Calculations on monoclinic InGa₂AlP₄ (space group Cm, monoclinic) with HSE06@PBE yield a calculated lowest direct bandgap of 1.910 eV.